Computed values

Q: What does DFT-PBE give for an Y2Si3N4O3 melilite(100) slab (t_film = 7.6 Å)?
A: The E_vac − E_VBM is 4.40 eV.